Simulation summary

O on N's site next to interstitial O in β-Si3N4 (space group P63/m) was studied in HSE06 hybrid DFT (remark: the host may rearrange around O_i(-2)), where its complex binding energy (positive means attraction) for E$_F$ at midgap equals 3.35 eV.
Within r2SCAN+U, the (10-1) surface of ZnInVF6 (space group C2) (ending in F over ZnInVF4) is found to have a shift of the outer F atoms toward the vacuum, relative to the slab midplane of 0.18 Å.
Substitutional Y on the Cd site in wurtzite cadmium selenide (in the growth environment that most promotes this defect) was studied in r2SCAN+rVV10 with HSE06 band edges, where its formation energy E$_f$ of the defect with charge +1 for a Fermi level at the top of the valence band equals -0.51 eV and its formation energy E$_f$ of the defect with charge 0 for a Fermi level at the top of the valence band equals 1.05 eV.
Within HSE06 hybrid DFT, a (331) slab of cubic potassium hexafluoromanganate(IV) (terminated by half a plane of F, with half a plane of KF, half a plane of Mn, half a plane of KF, 2 F, half a plane of F and KF beneath, from the bulk band edges) is found to have a CBM depth below vacuum of 4.37 eV.
Within r2SCAN+rVV10, the (100) surface of zinc-blende MgSe (space group F-43m) (ending in half a plane of Mg over Se, from the bulk band edges) is found to have a CBM depth below vacuum of 2.58 eV.
A random alloy of Ta2.25Nb0.75Sn (space group Pm-3n) was studied in r2SCAN meta-GGA, where its mixing enthalpy equals -0.1 meV per atom, its regular-solution interaction parameter equals -0.001 eV per shared site, its net spin magnetization equals 0.00 μB/atom, its mass density equals 13.31 g/cc and its unit-cell volume increase over the Vegard value equals 0.0 %.
Within r2SCAN+rVV10, PdInBi (space group Cmcm, orthorhombic) is found to have an interlayer spacing in the crystal of 9.43 Å and a minimum interatomic separation between neighbouring layers of 3.72 Å.
Within r2SCAN meta-GGA, a dilute Al solute in Cu9Ga4 (space group P-43m) (remark: it replaces Cu; with a chemical potential of -0.11 eV for the replaced atom) is found to have a ΔH$_{sol}$ (elemental solute reference) of -0.64 eV.